Pu₄SO₃F₄ in I4̄2m; PBEsol+U (remark: doubtful: it includes the strain energy of another functional's geometry); energy of mixing from PuOF and PuSF in the P4/nmm structure 46.26 meV/atom
Pu₄S₃OF₄ in I4̄2m; HSE06 (remark: doubtful: it includes the strain energy of another functional's geometry); energy of mixing from PuOF and PuSF in the P4/nmm structure 37.05 meV/atom